We ran PET-MAD-S 1.6 (machine-learned potential) on monoclinic Cd$_{3}$ZnSe$_{3}$Te (space group Pm, No. 6) and found that its shear modulus (Hill average) is 16.58 GPa, its Young's modulus (Hill average) is 44.52 GPa, its Poisson's ratio (Hill average) is 0.343, its longitudinal speed of sound in a polycrystal is 3.537 km/s, its transverse speed of sound in a polycrystal is 1.730 km/s and its elastic Debye temperature is 188.8 K. When monoclinic strontium calcium sulfide SrCa$_{5}$S$_{6}$ (space group C2/m, No. 12) is calculated with PET-OMat-S (machine-learned potential), the shear modulus (Hill average) is 37.44 GPa, the Young's modulus (Hill average) is 91.34 GPa, the Poisson's ratio (Hill average) is 0.220, the longitudinal speed of sound in a polycrystal is 6.152 km/s, the transverse speed of sound in a polycrystal is 3.686 km/s and the elastic Debye temperature is 420.2 K. We ran DFT (PBEsol) on cubic aluminum vanadium oxide AlVO$_{4}$ (space group F$\bar{4}$3m, No. 216) and found that its shear modulus (Hill average) is 22.73 GPa, its Young's modulus (Hill average) is 63.38 GPa, its elastic constant C11 is 118.8 GPa, its elastic constant C12 is 90.74 GPa and its elastic constant C44 is 31.40 GPa. We ran PET-OMAD-S (machine-learned potential) on trigonal barium indium aluminum germanide BaInAlGe$_{2}$ (space group P3m1, No. 156) and found that its shear modulus (Hill average) is 21.44 GPa, its Young's modulus (Hill average) is 55.84 GPa, its elastic constant C11 is 85.22 GPa, its elastic constant C12 is 27.49 GPa, its elastic constant C13 is 31.46 GPa and its elastic constant C33 is 72.64 GPa. We ran PET-MAD-S 1.6 (machine-learned potential) on cubic lithium niobium telluride Li$_{3}$NbTe$_{4}$ (space group P$\bar{4}$3m, No. 215) and found that its shear modulus (Hill average) is 3.40 GPa, its Young's modulus (Hill average) is 8.96 GPa, its elastic constant C11 is 22.62 GPa, its elastic constant C12 is 1.12 GPa, its elastic constant C44 is 1.16 GPa and its Poisson's ratio (Hill average) is 0.320. When trigonal tantalum vanadium tungsten carbide TaV$_{2}$W$_{3}$C$_{3}$ (space group P3m1, No. 156) is calculated with PET-OMat-S (machine-learned potential), the shear modulus (Hill average) is 128.7 GPa, the Young's modulus (Hill average) is 331.2 GPa, the elastic constant C11 is 466.3 GPa, the elastic constant C12 is 137.2 GPa, the elastic constant C13 is 171.6 GPa and the elastic constant C33 is 437.4 GPa. When tetragonal Pb$_{3}$SnSeTe$_{3}$ (space group P4/mmm, No. 123) is calculated with PET-OMat-S (machine-learned potential), the shear modulus (Hill average) is 19.68 GPa, the Young's modulus (Hill average) is 50.66 GPa, the elastic constant C11 is 64.07 GPa, the elastic constant C12 is 42.41 GPa, the elastic constant C13 is 10.96 GPa and the elastic constant C33 is 100.1 GPa. When monoclinic KNa$_{5}$O$_{2}$S (space group Cm, No. 8) is calculated with r2SCAN meta-GGA, the shear modulus (Hill average) is 13.54 GPa, the Young's modulus (Hill average) is 34.82 GPa, the highest zone-centre vibration of the computed cell is 401.5 cm⁻¹, the energy of mixing from K6O2S and Na6O2S in the P-31m structure is -4.113 meV/atom, the Poisson's ratio (Hill average) is 0.286 and the longitudinal speed of sound in a polycrystal is 4.909 km/s. We ran PET-OMat-S (machine-learned potential) on cubic Li-Nb-Rh-Ga compound LiNbRhGa (space group F$\bar{4}$3m, No. 216) and found that its shear modulus (Hill average) is 73.46 GPa, its Young's modulus (Hill average) is 188.8 GPa, its elastic constant C11 is 201.5 GPa, its elastic constant C12 is 118.7 GPa, its elastic constant C44 is 107.8 GPa and its Poisson's ratio (Hill average) is 0.285. We ran DFT (PBEsol) on trigonal strontium gallium arsenide SrGaAs (space group P3m1, No. 156) and found that its shear modulus (Hill average) is 23.96 GPa, its Young's modulus (Hill average) is 61.12 GPa, its elastic constant C11 is 84.49 GPa, its elastic constant C12 is 28.65 GPa and its elastic constant C13 is 34.06 GPa. When rhombohedral MgHg$_{3}$S$_{2}$Se$_{2}$ (space group R3m, No. 160) is calculated with DFT (PBEsol), the shear modulus (Hill average) is 14.91 GPa, the Young's modulus (Hill average) is 40.94 GPa, the elastic constant C11 is 79.52 GPa, the elastic constant C12 is 43.95 GPa, the elastic constant C13 is 38.62 GPa and the elastic constant C33 is 83.27 GPa. When tetragonal Ca-Mg-Pd compound CaMg$_{2}$Pd$_{3}$ (space group P4/mmm, No. 123) is calculated with MACE-MPA-0 (machine-learned potential), the shear modulus (Hill average) is 25.87 GPa, the Young's modulus (Hill average) is 69.25 GPa, the elastic constant C11 is 84.89 GPa, the elastic constant C12 is 61.66 GPa, the elastic constant C13 is 62.29 GPa and the elastic constant C33 is 105.4 GPa. We ran PET-OMat-S (machine-learned potential) on Pd2PtAu (space group P4/mmm) and found that its shear modulus (Hill average) is 38.81 GPa, its Young's modulus (Hill average) is 108.3 GPa, its elastic constant C11 is 243.8 GPa, its elastic constant C12 is 118.5 GPa, its elastic constant C13 is 158.0 GPa and its elastic constant C33 is 197.3 GPa. We ran SevenNet-l3i5 (machine-learned potential) on Zn2SnGeAs4 (space group I-4) and found that its shear modulus (Hill average) is 19.97 GPa, its Young's modulus (Hill average) is 53.42 GPa, its elastic constant C11 is 73.33 GPa, its elastic constant C12 is 46.25 GPa, its elastic constant C13 is 44.71 GPa and its elastic constant C33 is 75.76 GPa. We ran PET-MAD-S 1.6 (machine-learned potential) on orthorhombic ordered Zr$_{1.5}$Hf$_{0.5}$N (space group Amm2, No. 38) and found that its shear modulus (Hill average) is 76.39 GPa, its Young's modulus (Hill average) is 198.1 GPa, its Poisson's ratio (Hill average) is 0.297, its longitudinal speed of sound in a polycrystal is 5.625 km/s, its transverse speed of sound in a polycrystal is 3.025 km/s and its elastic Debye temperature is 399.7 K. We ran PET-OMAD-S (machine-learned potential) on Cr3Si-type Mo$_{3}$Pt and found that its shear modulus (Hill average) is 97.90 GPa, its Young's modulus (Hill average) is 261.9 GPa, its elastic constant C11 is 474.4 GPa, its elastic constant C12 is 165.8 GPa, its elastic constant C44 is 71.58 GPa and its Poisson's ratio (Hill average) is 0.338. When rhombohedral Pb$_{3}$MgS$_{3}$Se (space group R3m, No. 160) is calculated with PET-MAD-S 1.6 (machine-learned potential), the shear modulus (Hill average) is 27.76 GPa, the Young's modulus (Hill average) is 71.84 GPa, the elastic constant C11 is 85.10 GPa, the elastic constant C12 is 39.36 GPa, the elastic constant C13 is 45.04 GPa and the elastic constant C33 is 95.75 GPa. When monoclinic lithium cadmium aluminum telluride LiCdAlTe$_{3}$ (space group Cm, No. 8) is calculated with MACE-MPA-0 (machine-learned potential), the shear modulus (Hill average) is 12.94 GPa, the Young's modulus (Hill average) is 33.77 GPa, the Poisson's ratio (Hill average) is 0.305, the longitudinal speed of sound in a polycrystal is 3.193 km/s, the transverse speed of sound in a polycrystal is 1.691 km/s and the elastic Debye temperature is 176.6 K. We ran DFT (PBEsol) on monoclinic InAlPSb (space group Pm, No. 6) and found that its shear modulus (Hill average) is 29.77 GPa, its Young's modulus (Hill average) is 76.53 GPa, its highest zone-centre vibration of the computed cell is 380.1 cm⁻¹, its Poisson's ratio (Hill average) is 0.285, its Vickers hardness (empirical estimate) is 4.495 GPa and its longitudinal speed of sound in a polycrystal is 4.672 km/s. When monoclinic ordered Sr$_{0.75}$Ca$_{0.25}$O$_{2}$ (space group P2, No. 3) is calculated with SevenNet-0 (machine-learned potential), the shear modulus (Hill average) is 32.19 GPa, the Young's modulus (Hill average) is 85.25 GPa, the highest zone-centre vibration of the computed cell is 867.1 cm⁻¹, the energy of mixing from SrO2 and CaO2 in the C2/c structure is 7.497 meV/atom, the Poisson's ratio (Hill average) is 0.324 and the longitudinal speed of sound in a polycrystal is 5.537 km/s. When monoclinic beryllium lead tin telluride BePbSn$_{2}$Te$_{4}$ (space group P2/m, No. 10) is calculated with PET-OMAD-S (machine-learned potential), the shear modulus (Hill average) is 20.36 GPa, the Young's modulus (Hill average) is 53.46 GPa, the Poisson's ratio (Hill average) is 0.313, the longitudinal speed of sound in a polycrystal is 3.254 km/s, the transverse speed of sound in a polycrystal is 1.698 km/s and the elastic Debye temperature is 185.5 K. We ran PET-OMat-S+D3(BJ) (machine-learned potential) on hexagonal ordered Ba$_{0.5}$Ca$_{0.5}$As (space group P$\bar{6}$m2, No. 187) and found that its shear modulus (Hill average) is 18.93 GPa, its Young's modulus (Hill average) is 48.99 GPa, its elastic constant C11 is 59.40 GPa, its elastic constant C12 is 36.31 GPa, its elastic constant C13 is 22.44 GPa and its elastic constant C33 is 75.55 GPa. When tetragonal Ba$_{2}$Al$_{4}$Si$_{3}$Sn (space group P$\bar{4}$m2, No. 115) is calculated with PET-MAD-S 1.6 (machine-learned potential), the shear modulus (Hill average) is 25.18 GPa, the Young's modulus (Hill average) is 66.11 GPa, the elastic constant C11 is 80.89 GPa, the elastic constant C12 is 48.81 GPa, the elastic constant C13 is 42.55 GPa and the elastic constant C33 is 100.7 GPa. We ran MACE-MPA-0+D3(BJ) (machine-learned potential) on monoclinic MgSiPAs (space group Cc, No. 9) and found that its shear modulus (Hill average) is 24.97 GPa, its Young's modulus (Hill average) is 67.78 GPa, its Poisson's ratio (Hill average) is 0.357, its longitudinal speed of sound in a polycrystal is 6.100 km/s, its transverse speed of sound in a polycrystal is 2.874 km/s and its elastic Debye temperature is 345.1 K.